Computed values

HNEtMe adsorbed on fluorinated α-Al2O3(0001), with 15.3 bridging F per nm², undissociated, 0.73 molecules/nm²
functional: ωB97M-V//r²SCAN+rVV10
remark: not checked against measurements
E_ads (negative for stable adsorption): -0.42 eV

ZnMe2 adsorbed on bare β-Ga2O3(010), undissociated, 0.73 molecules/nm²
functional: ωB97M-V//r²SCAN+rVV10
remark: not checked against measurements; the surface is metastable, as it has a lower form; at best metastable, as a reacted form is lower in r2SCAN+rVV10
E_ads (negative for stable adsorption): -2.12 eV

AlCl3 on the clean (001) surface of tetragonal β-Mo2N-type W2N, undissociated, 0.68 molecules/nm²
functional: rev-vdW-DF2
remark: the same calculation in r2SCAN+rVV10 missed its lab check; counts from the monomer, though the vapour can be largely dimers; the surface is metastable, as it has a lower form; at best metastable, as a reacted form is lower in r2SCAN+rVV10
E_ads (negative for stable adsorption): -3.39 eV

PH3 on defective single-layer MoS2 (unsupported), with 1 in 16 S sites of the top S layer vacant, undissociated, 0.72 molecules/nm²
functional: ωB97M-V//r²SCAN+rVV10
remark: not checked against measurements
E_ads (negative for stable adsorption): -0.31 eV

GaEt3 adsorbed on fluorinated monoclinic HfO2(-111), with 18.3 F per nm², undissociated, 0.76 molecules/nm²
functional: r²SCAN+rVV10
remark: not checked against measurements; the surface is metastable, as it has a lower form
E_ads (negative for stable adsorption): -0.78 eV

thiophene adsorbed on bare monoclinic WO3(001), coverage 0.92 per nm², intact
functional: rev-vdW-DF2//r²SCAN+rVV10
remark: not checked against measurements
E_ads (negative for stable adsorption): -0.65 eV

EtOH adsorbed on bare InP(110), coverage 0.68 per nm², intact
functional: RPBE-D3//r²SCAN+rVV10
remark: the same calculation in r2SCAN+rVV10 missed its lab check
E_ads (negative for stable adsorption): -0.82 eV

HfCp2Me2 adsorbed on β-Si3N4(0001) with 6.0 NH2 and 6.0 NH per nm², undissociated, 0.67 molecules/nm²
functional: ωB97M-V//r²SCAN+rVV10
remark: not checked against measurements
E_ads (negative for stable adsorption): -0.77 eV

Hf(OEt)4 adsorbed on amorphous SiO2 with 4.1 F per nm², undissociated, 0.69 molecules/nm²
functional: HSE06-D3//r²SCAN+rVV10
remark: not checked against measurements; one small patch, and a learned potential made the glass; counts from the monomer, though the vapour can be largely dimers; the surface is metastable, as it has a lower form
E_ads (negative for stable adsorption): -1.36 eV

Cu(111) with adsorbed cyclo-CHCHCHCHCHCHCHCH
functional: rev-vdW-DF2
remark: this method missed its lab check
adsorption energy (negative values indicate binding): -1.81 eV
energy of formation from CH4(g) and H2(g): 8.76 eV

PCl3 on clean anatase TiO2(101), undissociated, 0.86 molecules/nm²
functional: rev-vdW-DF2//r²SCAN+rVV10
remark: not checked against measurements; at best metastable, as a reacted form is lower in r2SCAN+rVV10
E_ads (negative for stable adsorption): -0.59 eV

Ir(MeCp)(cod) adsorbed on Ir(111), cod: 1,5-cyclooctadiene
functional: RPBE//rev-vdW-DF2
remark: the same calculation in rev-vdW-DF2 missed its lab check
adsorption energy (negative values indicate binding): 0.44 eV
energy of formation from Ir(s), CH4(g) and H2(g): 17.29 eV

SiH4 on clean GaAs(110), undissociated, 0.74 molecules/nm²
functional: ωB97M-V//r²SCAN+rVV10
remark: the same calculation in r2SCAN+rVV10 missed its lab check
E_ads (negative for stable adsorption): -0.39 eV

GaEt3 adsorbed on hydroxylated bixbyite In2O3(111), with 3.4 bridging OH per nm², undissociated, 0.56 molecules/nm²
functional: RPBE-D3//r²SCAN+rVV10
remark: not checked against measurements; at best metastable, as a reacted form is lower in r2SCAN+rVV10
E_ads (negative for stable adsorption): -1.11 eV

CO2 on clean Cu2O(111), undissociated, 0.81 molecules/nm²
functional: RPBE-D3//r²SCAN+rVV10
remark: distant slab atoms move, so it may depend on the cell's size; the surface is metastable, as it has a lower form
E_ads (negative for stable adsorption): -0.15 eV

trisilylamine adsorbed on bare NiAl(110), undissociated, 1.08 molecules/nm²
functional: r²SCAN+rVV10
remark: this method missed its lab check; at best metastable, as a reacted form is lower in r2SCAN+rVV10
E_ads (negative for stable adsorption): -0.53 eV

CF3COOH at the OH-terminated 4H-SiC(0001) surface, one OH per topmost Si, undissociated, 1.02 molecules/nm²
functional: HSE06-D3//r²SCAN+rVV10
remark: not checked against measurements; an idealized termination
E_ads (negative for stable adsorption): -0.66 eV

CF on NH-terminated TiN(111), with 1 ML NH in the next-layer N sites, undissociated, 1.08 molecules/nm²
functional: RPBE
remark: not checked against measurements; an idealized termination; at best metastable, as a reacted form is lower in r2SCAN+rVV10; a bond of the surface opens
E_ads (negative for stable adsorption): -2.41 eV

AlCl3 adsorbed on θ-TaN(0001), with a full layer of NH in the places of the next N, coverage 1.12 per nm², intact
functional: RPA@PBEsol//r²SCAN+rVV10
remark: not checked against measurements; an idealized termination; counts from the monomer, though the vapour can be largely dimers; a bond of the surface opens
E_ads (negative for stable adsorption): -1.77 eV

Si(100)-(2×1) with one H on each dimer atom and adsorbed CH3, undissociated, 0.85 molecules/nm²
functional: ωB97M-V//r²SCAN+rVV10
remark: not checked against measurements; at best metastable, as a reacted form is lower in r2SCAN+rVV10; a bond of the surface opens
E_ads (negative for stable adsorption): -1.12 eV

HF adsorbed on Ru(0001) with a precoverage of 3.9 CO nm⁻², in-plane cell area 1.02 nm²
functional: r²SCAN+rVV10//rev-vdW-DF2
remark: the same calculation in rev-vdW-DF2 missed its lab check on clean surfaces
adsorption energy (negative values indicate binding): -0.55 eV

ZrCl4 adsorbed on bare Ge(100), with buckled dimers (p(2×2)), coverage 0.78 per nm², intact
functional: RPBE-D3//r²SCAN+rVV10
remark: the same calculation in r2SCAN+rVV10 missed its lab check
E_ads (negative for stable adsorption): -0.90 eV

BI3 on B-precovered Mo(110) (23.2 B/nm²), in-plane cell area 1.12 nm²
functional: rev-vdW-DF2
remark: this method missed its lab check on clean surfaces; an adsorbed state may be short-lived
adsorption energy (negative values indicate binding): -1.74 eV

surface-bound O2 on silicon-terminated NbSi2(10-12)
functional: rev-vdW-DF2
remark: this method missed its lab check; some starts fell apart, so it may be short-lived
adsorption energy (negative values indicate binding): -2.63 eV
energy of formation from H2O(g) and H2(g): 2.22 eV